{"formula": "CaCuP", "sg": "P63/mmc, No. 194", "case": "(10-12) surface plane, outermost layer CuP, subsurface 2 Ca", "xc": "DFT (r2SCAN)", "work function Φ [eV]": 3.16}
{"formula": "RhSn", "sg": "P213, No. 198", "case": "(111) surface plane, outermost layer a half-occupied layer of Sn, subsurface 3 Rh", "xc": "DFT (r2SCAN)", "work function Φ [eV]": 4.59}
{"formula": "TcP3", "sg": "Pnma, No. 62", "case": "(201) surface plane, outermost layer P, subsurface P, P and P", "xc": "DFT (r2SCAN)", "work function Φ [eV]": 4.94}
{"formula": "ThNi2Si2", "sg": "I4/mmm", "case": "(101) surface, ending in half a plane of Th over Ni", "xc": "DFT (r2SCAN)", "work function Φ [eV]": 3.08}
{"formula": "TiCuSn", "sg": "P63mc", "case": "(0001) surface, ending in half a plane of Ti over Cu", "xc": "DFT (r2SCAN)", "work function Φ [eV]": 3.18}
{"formula": "NiAs-type titanium monosulfide", "case": "(10-11) surface plane, outermost layer S, subsurface Ti", "xc": "DFT (r2SCAN)", "work function Φ [eV]": 4.32}
{"formula": "MnFeSi", "sg": "P-62m, No. 189", "case": "(11-20) surface plane, outermost layer Fe, subsurface 2 Mn", "xc": "DFT (r2SCAN)", "work function Φ [eV]": 4.08}
{"formula": "Sc4RhPt2Zn", "sg": "R-3m", "case": "(0001) surface, ending in Sc over Pt", "xc": "DFT (r2SCAN)", "work function Φ [eV]": 2.70}
{"formula": "ErCu4Au", "sg": "F-43m", "case": "(110) surface, ending in ErCu2Au over 2 Cu", "xc": "DFT (r2SCAN)", "work function Φ [eV]": 3.53}
{"formula": "Heusler Co2MnSb", "case": "(111) surface plane, outermost layer Mn, subsurface Co", "xc": "DFT (r2SCAN)", "work function Φ [eV]": 3.99}
{"formula": "MnFeB2", "sg": "Amm2, No. 38", "case": "(001) surface plane, outermost layer Fe, subsurface B", "xc": "DFT (r2SCAN)", "work function Φ [eV]": 4.52}
{"formula": "beta-Mn-type Mo3Al2C", "case": "(111) surface plane, outermost layer Al, subsurface 3 Al", "xc": "DFT (r2SCAN)", "work function Φ [eV]": 4.55}
{"formula": "Er2Rh3Si", "sg": "R-3m, No. 166", "case": "(10-11) surface plane, outermost layer Er, subsurface Rh2Si", "xc": "DFT (r2SCAN)", "work function Φ [eV]": 2.35}
{"formula": "Sr2Rh", "sg": "Fm-3m, No. 225", "case": "(110) surface plane, outermost layer a half-occupied layer of Sr2Rh, subsurface Sr2Rh", "xc": "DFT (r2SCAN)", "work function Φ [eV]": 2.51}
{"formula": "SrCaZnIn", "sg": "F-43m, No. 216", "case": "(100) surface plane, outermost layer a half-occupied layer of SrCa, subsurface ZnIn", "xc": "DFT (r2SCAN)", "work function Φ [eV]": 2.50}
{"formula": "Mg5In2", "sg": "Ibam", "case": "(010) surface, ending in Mg over In", "xc": "DFT (r2SCAN)", "work function Φ [eV]": 3.87}
{"formula": "Ti3P", "sg": "P42/n, No. 86", "case": "(100) surface plane, outermost layer Ti, subsurface P and Ti", "xc": "DFT (r2SCAN)", "work function Φ [eV]": 3.55}
{"formula": "W2As3", "sg": "C2/m", "case": "(20-1) surface, ending in As over W", "xc": "DFT (r2SCAN)", "work function Φ [eV]": 4.18}
{"formula": "YScSb", "sg": "P4/nmm", "case": "(100) surface, ending in half a plane of YScSb over YScSb", "xc": "DFT (r2SCAN)", "work function Φ [eV]": 3.62}
{"formula": "YAg2CuF8", "sg": "P-1, No. 2", "case": "(011) surface plane, outermost layer AgF, subsurface F", "xc": "DFT (r2SCAN)", "work function Φ [eV]": 6.56}
{"formula": "Ba2PdPtIn4", "sg": "Amm2", "case": "(001) surface, ending in Ba over 2 In and Pd", "xc": "DFT (r2SCAN)", "work function Φ [eV]": 2.23}
{"formula": "V2Se", "sg": "C2/m", "case": "(201) surface, ending in Se over V and V", "xc": "DFT (r2SCAN)", "work function Φ [eV]": 4.05}
{"formula": "Y3IrO6", "sg": "R-3, No. 148", "case": "(14-50) surface plane, outermost layer YO2, subsurface YIrO2", "xc": "DFT (r2SCAN)", "work function Φ [eV]": 3.61}
{"formula": "Ta4MoC4", "sg": "I4/m, No. 87", "case": "(110) surface plane, outermost layer a half-occupied layer of Mo, subsurface TaC", "xc": "DFT (r2SCAN)", "work function Φ [eV]": 3.54}
{"formula": "In4Sb3Se", "sg": "I-42m", "case": "(001) surface, ending in half a plane of In over SbSe", "xc": "r2SCAN+rVV10", "work function Φ [eV]": 4.44}
{"formula": "A15 V3Sb", "case": "(100) surface plane, outermost layer a half-occupied layer of V, subsurface V2Sb", "xc": "DFT (r2SCAN)", "work function Φ [eV]": 3.86}
{"formula": "UAu2Al", "sg": "Pnma", "case": "(100) surface, ending in U over Al", "xc": "DFT (r2SCAN)", "work function Φ [eV]": 3.11}
{"formula": "TaSe5", "sg": "Cmcm, No. 63", "case": "(010) surface plane, outermost layer 2 Se, subsurface Se", "xc": "r2SCAN+rVV10", "work function Φ [eV]": 4.38}
{"formula": "ZrCu4Ag", "sg": "F-43m, No. 216", "case": "(111) surface plane, outermost layer 3 Cu, subsurface Ag", "xc": "DFT (r2SCAN)", "work function Φ [eV]": 4.23}
{"formula": "La3Rh4Sn13", "sg": "Pm-3n, No. 223", "case": "(111) surface plane, outermost layer 3 Sn, subsurface Sn and 3 Sn", "xc": "DFT (r2SCAN)", "work function Φ [eV]": 4.15}
{"formula": "SmCu4Ag", "sg": "F-43m, No. 216", "case": "(100) surface plane, outermost layer Ag, subsurface 2 Cu", "xc": "DFT (r2SCAN)", "work function Φ [eV]": 4.25}
{"formula": "LaAuGe", "sg": "P63mc", "case": "(10-12) surface, ending in Ge over Au and 2 La", "xc": "DFT (r2SCAN)", "work function Φ [eV]": 3.66}